Simulation summary

formula	symmetry	functional	electronic density of states near the Fermi level (within about 0.2 eV) [states/eV per atom]
SnSi₆C	P3m1, trigonal	r2SCAN	0.140
ZrTiAs	I4/mmm, tetragonal	rMS-RPBEl	0.517
YZn₂AlSi	Imm2, orthorhombic	HSE06	0.255
TiRuPt	P6₃/mmc, hexagonal	optB88-vdW	0.639